First-principles data

r²SCAN+rVV10 run on OH-terminated SiO2(101) (α-cristobalite, single silanols, 4.9 OH nm⁻²), etch step (*O)SiF(CH3)2 + HF(g) → *OH + SiF2(CH3)2(g) (HF breaking the last Si-O back bond), supercell cross-section 1.63 nm² finished: d(O–H) of the new bond in the product = 0.97 Å